DFT results

r²SCAN+rVV10 gives the V_B[0] defect in monoclinic Al2BGaN4 (Pm) (cell size N_atoms = 32) (remark: doubtful: a reported test of magnetic order or of stability may not show what is said of it) a largest host-atom relaxation distance of 1.005 Å.
DFT (r2SCAN) gives the F_i[0] defect in monoclinic NbO8Ti2W (Cm) (cell size N_atoms = 36) a largest host-atom relaxation distance of 0.480 Å.